{"formula": "Pb2FeNbO6", "sg": "I4/mmm", "case": "Tl substituting for Pb, 1 in 6", "xc": "BEEF-vdW", "remark": "not the ground state", "DOS within ~0.4 eV of EF [states/eV per atom]": 0.220, "spin polarization P close to the Fermi level [%]": -21.32, "maximum spin magnetic moment on a single atom [μB]": 3.968}